Task: estimate the DFT (r2SCAN) result for FeRh6Zn (space group P4/mmm).
Answer: Fe 3d orbital occupancy per atom 6.4, DOS-weighted average of E − EF over occupied Fe 3d states -3.57 eV, Rh 4d orbital occupancy per atom 8.3, DOS-weighted average of E − EF over occupied Rh 4d states -2.70 eV, Zn 3d orbital occupancy per atom 10 and DOS-weighted average of E − EF over occupied Zn 3d states -7.08 eV

Task: estimate the DFT (r2SCAN) result for Y8P3NS4 (space group R-3m).
Answer: Y 4d orbital occupancy per atom 1.9, DOS-weighted average of E − EF over occupied Y 4d states -3.60 eV, P 3p orbital occupancy per atom 3.9, DOS-weighted average of E − EF over occupied P 3p states -3.40 eV, N 2p orbital occupancy per atom 4.2 and DOS-weighted average of E − EF over occupied N 2p states -3.62 eV

Task: estimate the DFT (r2SCAN) result for Ba2PdGe (space group Amm2).
Answer: Ge 4p orbital occupancy per atom 3.9 and DOS-weighted average of E − EF over occupied Ge 4p states -1.63 eV

Task: estimate the DFT (r2SCAN) result for SrAlSi (space group P-6m2).
Answer: Al 3p orbital occupancy per atom 2.5, DOS-weighted average of E − EF over occupied Al 3p states -3.17 eV, Si 3p orbital occupancy per atom 3.5 and DOS-weighted average of E − EF over occupied Si 3p states -2.97 eV